Q: What does r2SCAN meta-GGA give for Ga3CoY in Pnma?
A: The shortest Co–Ga distance is 2.34 angstrom and the shortest Y–Ga distance is 2.95 angstrom.

Task: estimate the r²SCAN+rVV10 result for Hg3TeS2F6 in P-3m1.
Answer: shortest Te–F distance 2.07 angstrom and shortest Hg–S distance 2.37 angstrom

Task: estimate the r2SCAN meta-GGA result for Sr4Rh3Zn in Pmm2.
Answer: distance between nearest rhodium atoms 2.43 angstrom, shortest Rh–Zn distance 2.47 angstrom, shortest Sr–Rh distance 3.00 angstrom and shortest Sr–Zn distance 3.18 angstrom

Task: estimate the r2SCAN meta-GGA result for Bi3AgLi2Se6 in C2/m.
Answer: shortest Li–Se distance 2.82 angstrom, shortest Ag–Se distance 2.85 angstrom and shortest Bi–Se distance 2.89 angstrom

Task: estimate the r²SCAN+rVV10 result for C10H10ClNO3 in P21.
Answer: shortest H–O distance 0.98 angstrom, shortest C–H distance 1.08 angstrom, shortest C–O distance 1.22 angstrom, shortest C–N distance 1.36 angstrom, distance between nearest carbon atoms 1.39 angstrom and shortest C–Cl distance 1.74 angstrom

Q: What does r2SCAN meta-GGA give for Ag4PdLa5 in P4/mmm?
A: The shortest La–Pd distance is 3.19 angstrom and the shortest La–Ag distance is 3.28 angstrom.

Task: estimate the r2SCAN meta-GGA result for YLiRb2F6 in Fm-3m.
Answer: shortest Li–F distance 2.10 angstrom, shortest Y–F distance 2.17 angstrom and shortest Rb–F distance 3.02 angstrom

Q: What does r²SCAN+rVV10 give for OsRb6P4 in P63mc?
A: The shortest Os–P distance is 2.26 angstrom and the shortest Rb–P distance is 3.36 angstrom.

Q: What does r2SCAN meta-GGA give for Ra2KIO6 in Fm-3m?
A: The shortest I–O distance is 1.88 angstrom, the shortest K–O distance is 2.49 angstrom and the shortest Ra–O distance is 3.11 angstrom.

Q: What does r²SCAN+U+rVV10 give for PbMoCl6 in C2/c?
A: The shortest Mo–Cl distance is 2.36 angstrom and the shortest Pb–Cl distance is 3.01 angstrom.

Q: What does r2SCAN meta-GGA give for In4PdNi in I4/mcm?
A: The shortest Ni–In distance is 2.71 angstrom and the shortest Pd–In distance is 2.81 angstrom.

Task: estimate the r2SCAN meta-GGA result for Ir2Y2Si2C in C2/m.
Answer: shortest Ir–C distance 1.88 angstrom, shortest Ir–Si distance 2.40 angstrom and shortest Y–C distance 2.64 angstrom